orthorhombic GeO2(0 1 0) slab [Pna21], d_slab = 7.2 Å by PBEsol -> ionization energy 7.91 eV
rhombohedral Ca4N2BrI(11-20) slab [R-3m], d_slab = 3.7 Å by rev-vdW-DF2 -> ionization energy 3.45 eV
orthorhombic MgCd2Hg2Te5(0 1 0) slab [Imm2], d_slab = 9.2 Å by HSE06 -> ionization energy 5.66 eV
trigonal MgBe2P2(10-11) slab [P-3m1], d_slab = 14.0 Å by HSEsol -> ionization energy 4.55 eV
tetragonal HfO2(1 0 0) slab, d_slab = 3.6 Å by optB88-vdW (remark: doubtful: the cells may differ in a second way, such as a distortion that only some of them made, so their differences needn't come from the stated change) -> ionization energy 6.62 eV
orthorhombic Si3C2Ge(1 0 0) slab [Pmn21], d_slab = 9.3 Å by LDA -> ionization energy 5.02 eV
scheelite HfGeO4(1 0 1) slab, d_slab = 13.2 Å by HSE06 -> ionization energy 7.25 eV
monoclinic LaBS3(1 0 0) slab [P21/m], d_slab = 15.1 Å by HISS -> ionization energy 6.56 eV
tetragonal Cd2Zn3S4Se(1 0 0) slab [I-4m2], d_slab = 5.9 Å by HSE06 -> ionization energy 6.22 eV
monoclinic Hf3Zr2S8Te2 [Cm], free-standing 2D crystal, number of layers: 1 by r²SCAN+D3(BJ) -> ionization energy 5.31 eV
monoclinic Cs2Li3I5(0 1 0) slab [C2/m], d_slab = 4.7 Å by LDA -> ionization energy 6.05 eV
monoclinic SrSbO2Cl(0 1 0) slab [P21/m], d_slab = 12.5 Å by HISS -> ionization energy 6.29 eV
orthorhombic SnZrS3(0 1 0) slab [Pnma], d_slab = 5.5 Å by SG4 -> ionization energy 5.67 eV
monoclinic CuAlTe2 [Pm], free-standing 2D crystal, layer count 2 by HISS -> ionization energy 5.24 eV
In4Se3S, gallium on the indium site (site 1 of 4) in a sheet, 12.5% Ga substitution by PBEsol+D3(BJ) -> ionization energy 5.99 eV
monoclinic MgGaAs(0 0 1) slab [C2], d_slab = 22.5 Å by r²SCAN+D3(BJ)-ATM -> ionization energy 3.45 eV
orthorhombic Li2ZnGeO4(0 1 0) slab [Pmn21], d_slab = 11.0 Å by r²SCAN+rVV10 -> ionization energy 6.35 eV
triclinic Re2S3Se [P-1], free-standing 2D crystal, layer count 2 by N12-SX -> ionization energy 6.02 eV
tetragonal LaZnPO(1 0 0) slab [P4/nmm], d_slab = 10.0 Å by HSE06 -> ionization energy 4.17 eV
tetragonal Zn2SnGeAs4(1 0 0) slab [I-4], d_slab = 11.5 Å by HSEsol -> ionization energy 5.41 eV
wolframite-type FeVO4 [P2/c], (001) surface, 9.5 Å film by PBEsol+U (remark: not the ground state) -> ionization energy 6.67 eV
rhombohedral La2PbI2 [R-3m], free-standing 2D crystal, number of layers: 1 by HSE06+D3 -> ionization energy 4.61 eV
HfSe3, sheet by LDA -> ionization energy 5.56 eV
Te [P212121], (010) surface, 17.0 Å film by WC -> ionization energy 4.61 eV; vs measured: Te (P3121): ionisation energy 4.9 eV (photoemission threshold)
tetragonal MgS(1 0 0) slab [P42/mnm], d_slab = 10.2 Å by PBEsol -> ionization energy 6.71 eV
CaCo4Sn6, (001)-cut slab, thickness t ≈ 9 Å (ordered-cell indices), Ge substitution at the outermost Sn sites by LDA -> ionization energy 4.86 eV
Ga2SeS, iodine on the selenium site in a sheet, 1 of 8 replaced by HISS (remark: doubtful) -> ionization energy 4.88 eV
CaMgS2, (001) film, about 8 Å thick (on the ordered crystal's own axes), with Cd for the outermost Mg by PBEsol -> ionization energy 5.17 eV
tetragonal SrSiAs2(1 1 0) slab [I-42d], d_slab = 12.6 Å by MS2 -> ionization energy 4.21 eV
BeZnTe2, (010)-cut slab, film thickness ca. 8 Å, Miller–Bravais indices {11-20} in the hexagonal parent, Se substitution at the outermost Te positions by PBEsol -> ionization energy 5.59 eV
CdCl2-type NiO2, free-standing 2D crystal, layer count 4 by LAK -> ionization energy 8.81 eV
Ga5NP4 [Imm2], (100) surface, 7.4 Å film by LDA -> ionization energy 5.50 eV